With DFT (r2SCAN), we obtain for an O vacancy near the interface of orthorhombic HfO2(100) on amorphous SiO2 (2.1 Å into the amorphous SiO2 from interface 2, at a site bonded to 2 Si) (remark: one site in one model; a metastable level in HSE06; not converged with the cell's size; the same calculation in HSE06 missed its lab check) a thermodynamic transition level (+2/+1) with respect to the valence band maximum of orthorhombic HfO₂ of 1.50 eV.